Simulation summary

Calculations on substitutional Mo on the Si site at the C core of the vacancy Frank partial in SiC (silicon carbide) (P6₃mc) (4H polytype, b = 1/4[0001], line direction ⟨11-20⟩, fault plane (0001), lowest-energy core found, one defect every 12.3 Å along the line) with r2SCAN meta-GGA yield a shortest interatomic distance from Mo in the bulk crystal (charge state 0) of 2.03 Å, a Löwdin partial charge of Mo in the bulk for the 0 charge state of 0.96 e, a Hirshfeld moment on the Mo atom in the bulk crystal (q = 0) of 1.46 Bohr magnetons and a bulk defect relaxation volume (q = 0) of 7.7 Å^3.

With PBEsol ΔSCF on r2SCAN+rVV10 geometries, we obtain for a Co atom (bonded to H and 4 C, and to 3 Rh of the surface) of intact adsorbed CoCp2 on pristine rhodium (111) substrate (areal coverage of 1.01 per square nanometer) (remark: its lab check passed, but had no case like this; partly dissociated, with a bond stretched by over 18%; includes a rearrangement of the slab; its calibration, in a metal, may not carry over; about the mean of a spin-split line; less sure for a transition metal in a compound) a Co 2p3/2 BE (vs. EF, one-point calibration to experiment) of 777.70 eV.